| Crystal | System | Theory | Remark | Minimum energy thermochemically required for the reaction at 0 K [eV] |
|---|---|---|---|---|
| the gas-phase ion-pair formation e⁻ + ScCp2(SH) → ScCp2⁺ + SH⁻ + e⁻ | - | ωB97M-V//ωB97X-D3(BJ) | not checked against measurements | 6.71 |
| the gas-phase ion-pair formation e⁻ + CoFCl(tmeda) → CoFCl⁻ + tmeda⁺ + e⁻ | tmeda: tetramethylethylenediamine | PBE0-D3(BJ)//ωB97X-D3(BJ) | not checked against measurements | 6.86 |
| gas-phase dissociative ionization e⁻ + Cu(thd)2 → Cu(thd)⁺ + thd + 2 e⁻ | thd: 2,2,6,6-tetramethyl-3,5-heptanedionato | PBE0-D3(BJ)//ωB97X-D3(BJ) | not checked against measurements | 10.60 |
| gas-phase dissociative electron attachment e⁻ + ScH(OiPr)2 → Sc(OiPr)2 + H⁻ | - | ωB97M-V//ωB97X-D3(BJ) | not checked against measurements | 2.36 |
| gas-phase dissociative ionization e⁻ + BF3(PMe3) → BF3⁺ + PMe3 + 2 e⁻ | - | CCSD(T)//ωB97X-D3(BJ) | not checked against measurements | 16.25 |
| gas-phase dissociative ionization e⁻ + CoCp(CO)(SMe2) → CoCp(SMe2)⁺ + CO + 2 e⁻ | - | PBE0-D3(BJ)//ωB97X-D3(BJ) | not checked against measurements; a ground state's spin is unsure | 7.07 |
| gas-phase dissociative electron attachment e⁻ + Hf(vinyl)(NMe2)3 → Hf(NMe2)3 + C2H3⁻ | - | B2GP-PLYP-D3(BJ)//ωB97X-D3(BJ) | not checked against measurements | 3.35 |
| gas-phase dissociative ionization e⁻ + SbCl2(NEtMe) → SbCl2⁺ + NEtMe + 2 e⁻ | - | CCSD(T)//ωB97X-D3(BJ) | not checked against measurements | 10.75 |